First-principles data

Compound; Symmetry; System; Theory; Remark; Result
ZrWB4; #187; -; optB86b-vdW; -; DOS within ~0.4 eV of EF 0.193 states/eV per atom
Cd4SSe3; #123; -; r2SCAN+rVV10; -; mean atomic volume 22.1 Å^3/atom
CuSnO2; -; 2D slab, in-plane εxx = εyy = +0.8%; RPBE; doubtful; vacuum work function 5.00 eV
Y2TaNbO8; #5; +1% biaxial strain parallel to (001); DFT-PBEsol; -; "maximum first-shell bond length around yttrium 2.450 Å; lattice strain Δd/d0 of the (001) planes -0.858 %"
HfSiC2; #115; -; RPBE; without LO-TO splitting; highest Γ-point phonon frequency 733 cm-1
SnGeSi2O8; #143; +0.8% biaxial strain parallel to (0001); PBE+D3; -; "hole conductivity effective mass (directional harmonic mean) 2.357 m0; E(ε) − E(0) 0.441 meV/atom; average in-plane normal stress (+ tensile, − compressive) 0.492 GPa"
GeSiO4; Cmmm; +1% biaxial strain in the (001) plane; DFT-PBEsol; -; "E(ε) − E(0) 2.032 meV/atom; average in-plane normal stress (+ tensile, − compressive) 4.172 GPa"
Hf2N2Te; #164; -; DFT-r2SCAN; -; "density 10.48 g cm⁻³; average distance from each atom to its closest neighbor 2.332 Å; lattice parameter a 3.653 Å; lattice parameter c 7.028 Å; mean distance between the tellurium site and the 12 closest atoms 3.229 Å"